amorphous HfO<sub>2</sub> with 6.7 OH groups/nm², surface Hf atom (bonded to 6 O, and to O of the adsorbate; 3.1 Å below the adsorbate-free surface's top heavy atom; one of 2 alike) beside adsorbed atomic O, coverage 0.84 × 10¹⁴ cm⁻² / HSE06 ΔSCF on r2SCAN+rVV10 geometries (remark: its lab check passed, but had no case like this; one small patch, and a learned potential made the glass; a bond of the surface opens; less sure for a transition metal in a compound) / Hf 4f7/2 chemical shift referenced to the substrate's own Hf 4f7/2 line: 0.27 eV